Calculated properties

We ran PBEsol ΔSCF on HSE06 geometries on an O atom (bonded to 2 Si at 1.63 to 1.66 Å with an angle of 164°; 3.5 Å from the defect's centre; 1.0 Å into the amorphous SiO2 from the interface at the Si face (0001) of 4H-SiC) at an O vacancy with added F (charge 0; spin moment 1 μB; 1.0 Å into the amorphous SiO2 from the interface at the Si face (0001) of 4H-SiC) in a stack of SiO2 on the polar faces of 4H-SiC (remark: atoms' shifts narrowly missed their lab check; one small model of the interface; the mean of any spin-split line) and found that its ΔE_B(O 1s) relative to the same atom in the defect-free system is 0.04 eV. We ran r2SCAN ΔSCF on an O atom (neighbours Ga at 1.85 Å (which has 4 O), Ga at 1.91 Å (4 O), Ga at 2.05 Å (4 O); 2.38 Å from the defect) at an O vacancy holding two H (charge 0; as two H on metals; the missing O was bonded to 3 Ga and 1 Zn; nearest metals Ga at 1.7 Å, Ga at 2.0 Å, Ga at 2.4 Å, Zn at 2.7 Å and Ga at 3.5 Å) in In-Ga-Zn oxide (amorphous, 1:4:1 metal atomic ratio) (remark: not checked against measurements; a learned potential made the glass) and found that its O 1s core-level shift (CLS) from the mean O binding energy in the pristine film is 0.56 eV. When an O atom (neighbours Ga at 1.75 Å (which has 3 O), Zn at 1.98 Å (4 O), In at 2.25 Å (6 O); 3.41 Å from the defect) at an O vacancy (charge +2; the missing O was bonded to 2 In and 1 Ga; nearest metals Ga at 2.4 Å, In at 2.4 Å, In at 2.4 Å, Zn at 3.0 Å and In at 3.6 Å) in amorphous In-Ga-Zn oxide (In:Ga:Zn = 1:2:1) is calculated with HSE06 ΔSCF on r2SCAN geometries (remark: not checked against measurements; a learned potential made the glass; without the cell's charged background, about 0.2 eV higher per unit of positive charge), the O 1s core-level shift (CLS) from the mean O binding energy in the pristine film is 0.50 eV. When an O atom (in C12H21O2Ti; bonded to C and Ti; accepting an H bond from O; one of 2 alike) of the adsorbed product of the step O-H* + Ti(C5Me5)(OMe)3 → O-Ti(C5Me5)(OMe)2* + MeOH on hydroxylated anatase TiO2(001) at a terminal OH coverage of 4.7 nm⁻² (surface coverage 0.78 nm⁻²) is calculated with HSE06 ΔSCF on r2SCAN+rVV10 geometries (remark: not checked against measurements; the real surface's full reconstruction is left out; the product may have lower forms), the core-level O 1s binding-energy shift (relative to O bonded to C and Ti in gaseous Ti(C5Me5)(OMe)3) is 0.19 eV.